{"formula": "AlAsO4", "sg": "Cmmm", "xc": "vdW-DF3-opt1", "conduction-band effective mass [m_e]": 0.27}
{"formula": "rhombohedral Cu2Ag7", "sg": "#148", "case": "neutral interstitial Cu (Cu_{i}), 36-atom cell, Cu-rich", "xc": "LDA", "remark": "doubtful: it includes the strain energy of another functional's geometry", "defect formation enthalpy ΔHf [eV]": 0.82}
{"formula": "monoclinic Al2Si2O7", "sg": "#14", "case": "neutral vacant O site (Va_{O}) (site 3 of 4), 44-atom cell", "xc": "r2SCAN", "theoretical max. energy gap near EF [eV]": 5.374, "theoretical energy gap between occupied and unoccupied states [eV]": 5.374}
{"formula": "orthorhombic germanium disulphide", "sg": "#43", "case": "Cd substituting for Ge (Cd_{Ge}) (site 1 of 2), 1 in 12", "xc": "PET-MAD-S 1.6 (machine-learned potential)", "substitutional energy [eV]": 1.33}
{"formula": "cubic Sr4SbTe3", "sg": "#221", "xc": "HSE06", "density of states within about 0.4 eV of the Fermi energy [states/eV per atom]": 0.477}
{"formula": "tetragonal ordered W0.5Mo0.5Ge2", "sg": "#123", "case": "(110) slab, 9.3 Å film", "xc": "HSE06", "density of states within about 0.2 eV of the Fermi energy [states/eV per atom]": 0.441}
{"formula": "triclinic PtNi3Pd8", "sg": "#1", "xc": "EAM (force field)", "volume per atom [Å³/atom]": 14.0}
{"formula": "SnGe2Se2Te", "sg": "Cmc21", "case": "(110) surface, 11.4 Å film", "xc": "r2SCAN", "surface energy per unit area [J m⁻²]": 0.08}
{"formula": "orthorhombic In2ZnAu7Sb2", "sg": "#69", "xc": "r²SCAN-L", "density of states within about 0.4 eV of the Fermi energy [states/eV per atom]": 0.368}
{"formula": "Ag5In", "sg": "P-62m", "case": "Pb substituting for In, 1 in 6", "xc": "BLYP", "density of states within about 0.4 eV of the Fermi energy [states/eV per atom]": 0.283}
{"formula": "orthorhombic CuBa2O3", "sg": "#71", "case": "Br substituting for O (Br_{O}) (next to 2 Cu), 1 in 15", "xc": "PBEsol", "substitutional energy [eV]": 2.40}
{"formula": "Zn6Ag3Au2", "case": "slab model of the (001) surface, about 10 Å thick (on the ordered crystal's own axes), with Hg for the outermost Au", "xc": "PBEsol", "avg. NN distance rNN [Å]": 2.691, "geometric thickness (center to center of the outermost atoms) [Å]": 9.521, "nearest-neighbour distance from a substitution site to the rest of the slab [Å]": 2.728}